Computed values

[DFT-r2SCAN] Cu (Fm-3m), in biaxial tension in (111), equal strains in the plane, free along its normal (remark: past the first instability in r2SCAN): interatomic distance of the Cu-Cu neighbours stretched most by the load at 12% biaxial strain = 2.830 Å, interatomic distance of the Cu-Cu neighbours stretched most by the load at 14% biaxial strain = 2.880 Å, interatomic distance of the Cu-Cu neighbours stretched most by the load at 16% biaxial strain = 2.931 Å, interatomic distance of the Cu-Cu neighbours stretched most by the load at 18% biaxial strain = 2.982 Å